DFT results

## rhombohedral BiPoBr (R-3m)
rev-vdW-DF2 results
magnetization M: 0.00 Bohr magnetons per atom

## layered perovskite Rb2MgF4
r²SCAN results
magnetization M: 0.00 Bohr magnetons per atom

## AlSnF5 (P4)
HSE06 results
calculated band gap: 5.32 eV

## orthorhombic Ca2Cu2Ga intermetallic (Immm)
r²SCAN results
average volume per atom: 20.5 Å³/atom

## Si3AsP2Cl3 (P31m)
r2SCAN with spin-orbit coupling results
VBM spin splitting (r2SCAN): 13 meV
Rashba parameter at the VBM (r2SCAN): 0.25 eV Å
r2SCAN share of the spin texture along one axis near the VBM: 50 %
spin splitting at the bottom of the conduction band with the r2SCAN meta-GGA: 5 meV
valley splitting Δv of the valence band edge at the r²SCAN level: 0.000 meV

## orthorhombic calcium lanthanum rhodium phosphide (CaLaRh2P2) (Imm2), compare: mixture
GGA-PBE results
volume per atom (PBE): 20.07 Å³/atom
GGA-PBE formation energy E_form: -1.134 eV atom⁻¹

## orthorhombic lead lutetium copper selenide (PbLuCuSe3) (Cmcm)
a calculation of effective masses (r2SCAN on HSE06's structure, without spin-orbit coupling) results
hole effective mass in the lightest direction: 0.45 mₑ
highest hole effective mass in any crystal direction: 2.01 mₑ
energy separation between the highest and second-highest valence bands at the VBM k-point: 0.17 eV
minimum energy separation to the next conduction band for states near the CBM: 0.27 eV
minimum splitting between the top two valence bands near the VBM: 0.02 eV
larger of the average electron and hole effective masses in r2SCAN: 0.89 mₑ

## orthorhombic BiSbS2I2 (Pmn21)
r²SCAN results
formation energy per atom: -0.43 eV atom⁻¹